First-principles data

Crystal  Symmetry  System  Theory  Remark  Result
Nb2Sn3  Cmce  -  PET-OMat-S (machine-learned potential)  -  bulk modulus K 106 GPa
HfRhPtIn  I-4m2  (100) facet, 4.2 Å slab  LDA  -  DOS within ~0.2 eV of E_F 0.449 states/eV per atom
BaFeSi3  I4mm  (100) surface, 12.7 Å film  HSE06  doubtful: it includes the strain energy of another functional's geometry  surface energy per unit area -0.51 J/m²
Au2GeSb  R-3m  (11-20) facet, 7.9 Å slab  PBEsol  -  DOS within ~0.2 eV of E_F 0.483 states/eV per atom
MgYSc2Cu4  R-3m  Ag substituting for Cu (11-fold site), 1 in 16  BEEF-vdW  -  DOS within ~0.4 eV of E_F 0.714 states/eV per atom
Mg3La4Ag  P4/mmm  neutral point defect V(La) (8-fold site), supercell of 32 atoms  r2SCAN+SOC  -  DOS within ~0.4 eV of E_F 1.037 states/eV per atom
Au2AsPO8  C2  -  PBEsol+D3(BJ)  -  reciprocal of the direction-averaged inverse hole effective mass 2.546 m_0
VCrPt6  P4/mmm  -  SCAN+rVV10  doubtful: it includes the strain energy of another functional's geometry  ΔE_mix vs. Pm-3m VPt3 and Pm-3m CrPt3 -17.93 meV/atom
Pt5NiCu6  Immm  (001) facet, 17.1 Å slab  PBEsol  doubtful: a missing or small moment may come from starting with too little spin, or none  DOS within ~0.2 eV of E_F 1.253 states/eV per atom
Ir2ZnGa  P4/mmm  -  r2SCAN+SOC  -  ΔH_f -0.36 eV/atom
CaCuAl  Pnma  (100) facet, 7.0 Å slab  GAM  doubtful  DOS within ~0.2 eV of E_F 0.430 states/eV per atom
In5Ga2Sb7  I-4m2  Bi substituting for Sb (site 3 of 4), 1 in 14  PBEsol  -  substitution energy 0.32 eV